Computed values

## Ba2PdAg3Bi4 [P-4m2]
PET-OMat-S (machine-learned potential) results
enthalpy of formation: -0.43 eV per atom

## Zr2Ni4ZnAl [P-3m1, #164]
r2SCAN-L results
remark: doubtful: it includes the strain energy of another functional's geometry
enthalpy of formation: -0.53 eV per atom

## P2Se3 [C2/m, #12]
rev-vdW-DF2 results
enthalpy of formation: 0.02 eV per atom

## Sc4CSe2S [I-4m2]
PET-OMat-S (machine-learned potential) results
enthalpy of formation: -1.40 eV per atom

## Ba3SrAu6 [Amm2, #38]
PET-OMAD-S (machine-learned potential) results
enthalpy of formation: -0.64 eV per atom

## Cd4Zn6Se3STe6 [Cm, #8]
r2SCAN meta-GGA results
enthalpy of formation: -0.61 eV per atom

## BaSrVO4 [Cmcm]
vdW-DF results
remark: doubtful: it includes the strain energy of another functional's geometry
enthalpy of formation: -3.02 eV per atom

## Al2BP2As [I-4m2, #119]
HSE06 hybrid DFT results
remark: doubtful: it includes the strain energy of another functional's geometry
enthalpy of formation: -0.34 eV per atom

## Cd4HgSeTe4 [Imm2, #44]
r2SCAN meta-GGA results
enthalpy of formation: -0.51 eV per atom

## Sc3Ru3Ge2Si [P-62m, #189]
r2SCAN meta-GGA results
enthalpy of formation: -0.97 eV per atom

## Sc5Ru4Pt [P4/mmm, #123]
PET-OMat-S (machine-learned potential) results
enthalpy of formation: -0.68 eV per atom

## BaSr3Sn2Te6 [P1, #1]
SOGGA results
remark: doubtful: it includes the strain energy of another functional's geometry
enthalpy of formation: -1.16 eV per atom

## Mg2Ag2BiSb [Imma, #74]
WC results
remark: doubtful: it includes the strain energy of another functional's geometry
enthalpy of formation: -0.18 eV per atom

## Ti6Al3C2N [P6322, #182]
DFT-LDA results
remark: doubtful: it includes the strain energy of another functional's geometry
enthalpy of formation: -1.05 eV per atom

## MgHfZrZn [P4mm, #99]
r2SCAN+SOC results
enthalpy of formation: -0.10 eV per atom

## Sc2Fe2CSn2 [C2/m, #12]
vdW-DF results
remark: doubtful: it includes the strain energy of another functional's geometry
enthalpy of formation: -0.31 eV per atom

## ScBr2I [C2/m, #12], free-standing 2D crystal, 1 ML
rVV10 results
enthalpy of formation: -1.81 eV per atom

## TaRuAu [I4mm, #107]
DFT (PBEsol) results
enthalpy of formation: -0.18 eV per atom

## CdSiPAs [Cc]
PET-OMat-S (machine-learned potential) results
enthalpy of formation: -0.16 eV per atom

## Sc3VO6 [R-3, #148]
OFR2 results
remark: doubtful: it includes the strain energy of another functional's geometry
enthalpy of formation: -3.36 eV per atom

## TiTa2Mo6 [P-31m, #162]
r2SCAN meta-GGA results
enthalpy of formation: -0.11 eV per atom

## TiWCr2N2 [P4mm]
PET-OMat-S (machine-learned potential) results
enthalpy of formation: -0.65 eV per atom

## Rb2KTaNb2O9 [P3m1, #156]
N12 results
enthalpy of formation: -2.49 eV per atom

## Sb3Se4 [R-3m, #166]
DFT-LDA results
enthalpy of formation: -0.16 eV per atom